gas-phase reaction GaMe2(acac) → GaMe2 + acac, acac: acetylacetonato
functional: a collision-limit estimate on ωB97M(2)//PBE0-D3(BJ)
remark: not checked against measurements
upper-bound log10 k(p→∞) at 200 °C, with k in s⁻¹: -30.3
upper-bound log10 k(p→∞) at 300 °C, with k in s⁻¹: -21.4
upper-bound log10 k(p→∞) at 400 °C, with k in s⁻¹: -15.1

the gas-phase reaction Ni(CO)3 → Ni(CO)2 + CO
functional: a collision-limit estimate on ωB97M-V//PBE0-D3(BJ)
remark: not checked against measurements
upper-bound log10 k(p→∞) at 200 °C, with k in s⁻¹: 4.1
upper-bound log10 k(p→∞) at 300 °C, with k in s⁻¹: 6.5
upper-bound log10 k(p→∞) at 400 °C, with k in s⁻¹: 8.2

gas-phase reaction Ge(NMe2)3(OiPr) → Ge(NMe2)3 + OiPr
functional: a collision-limit estimate on ωB97M(2)//PBE0-D3(BJ)
remark: not checked against measurements
upper-bound log10 k(p→∞) at 200 °C, with k in s⁻¹: -23.2
upper-bound log10 k(p→∞) at 300 °C, with k in s⁻¹: -15.6
upper-bound log10 k(p→∞) at 400 °C, with k in s⁻¹: -10.3

gas-phase reaction WOF4(NCMe) → WOF4 + MeCN, NCMe: acetonitrile
functional: a collision-limit estimate on ωB97M(2)//PBE0-D3(BJ)
remark: not checked against measurements
upper-bound log10 k(p→∞) at 200 °C, with k in s⁻¹: 7.8
upper-bound log10 k(p→∞) at 300 °C, with k in s⁻¹: 9.3
upper-bound log10 k(p→∞) at 400 °C, with k in s⁻¹: 10.3

gas-phase reaction Zr(SMe)4 → Zr(SMe)3 + SMe
functional: a collision-limit estimate on ωB97M(2)//PBE0-D3(BJ)
remark: not checked against measurements
upper-bound log10 k(p→∞) at 200 °C, with k in s⁻¹: -21.1
upper-bound log10 k(p→∞) at 300 °C, with k in s⁻¹: -14.1
upper-bound log10 k(p→∞) at 400 °C, with k in s⁻¹: -9.2

gas-phase reaction GaH2I → GaH2 + I
functional: a collision-limit estimate on CCSD(T)//PBE0-D3(BJ)
remark: not checked against measurements
upper-bound log10 k(p→∞) at 200 °C, with k in s⁻¹: -19.3
upper-bound log10 k(p→∞) at 300 °C, with k in s⁻¹: -13.2
upper-bound log10 k(p→∞) at 400 °C, with k in s⁻¹: -8.9

gas-phase reaction Y(dmae)3 → Y(dmae)2 + dmae, dmae: 2-dimethylaminoethoxo
functional: a collision-limit estimate on ωB97M(2)//PBE0-D3(BJ)
remark: not checked against measurements; the functionals disagree widely
upper-bound log10 k(p→∞) at 200 °C, with k in s⁻¹: -37.8
upper-bound log10 k(p→∞) at 300 °C, with k in s⁻¹: -27.4
upper-bound log10 k(p→∞) at 400 °C, with k in s⁻¹: -20.2

gas-phase reaction RhCp(CO)(py) → RhCp(CO) + pyridine, py: pyridine
functional: a collision-limit estimate on PBE0-D3(BJ)
remark: not checked against measurements; a ground state's spin is unsure
upper-bound log10 k(p→∞) at 200 °C, with k in s⁻¹: 2.4
upper-bound log10 k(p→∞) at 300 °C, with k in s⁻¹: 5.3
upper-bound log10 k(p→∞) at 400 °C, with k in s⁻¹: 7.3

gas-phase reaction Hf(NMe2)(OH)3 → Hf(NMe2)(OH)2 + OH
functional: a collision-limit estimate on ωB97M(2)//PBE0-D3(BJ)
remark: not checked against measurements
upper-bound log10 k(p→∞) at 200 °C, with k in s⁻¹: -42.3
upper-bound log10 k(p→∞) at 300 °C, with k in s⁻¹: -32.1
upper-bound log10 k(p→∞) at 400 °C, with k in s⁻¹: -24.8

gas-phase reaction ScCp2(SMe) → ScCp2 + SMe
functional: a collision-limit estimate on CCSD(T)//PBE0-D3(BJ)
remark: not checked against measurements
upper-bound log10 k(p→∞) at 200 °C, with k in s⁻¹: -20.3
upper-bound log10 k(p→∞) at 300 °C, with k in s⁻¹: -13.5
upper-bound log10 k(p→∞) at 400 °C, with k in s⁻¹: -8.6

gas-phase reaction VOF3 → VOF2 + F
functional: a collision-limit estimate on ωB97M(2)//PBE0-D3(BJ)
remark: not checked against measurements
upper-bound log10 k(p→∞) at 200 °C, with k in s⁻¹: -36.8
upper-bound log10 k(p→∞) at 300 °C, with k in s⁻¹: -27.3
upper-bound log10 k(p→∞) at 400 °C, with k in s⁻¹: -20.6

gas-phase reaction GeCl2(NMe2)2 → GeCl2(NMe2) + NMe2
functional: a collision-limit estimate on ωB97M(2)//PBE0-D3(BJ)
remark: not checked against measurements
upper-bound log10 k(p→∞) at 200 °C, with k in s⁻¹: -13.5
upper-bound log10 k(p→∞) at 300 °C, with k in s⁻¹: -7.6
upper-bound log10 k(p→∞) at 400 °C, with k in s⁻¹: -3.5